Computed values

Compound, Space group, System, Method, Magnetic moment [Bohr magnetons per atom]
Fe3NiTi2O8, C2/c, -, PBE+U, 0.14
κ-AlCo3C, Pm-3m, on the lattice of MgCo3C, PBEsol, 0.00
CrTaN2, "Cm, monoclinic", on the lattice of CrMoN2, HSE03, 0.37
Fe2Co3Pt3, "P-4m2, tetragonal", +1.6% biaxial strain in the (001) plane, PBEsol, 1.52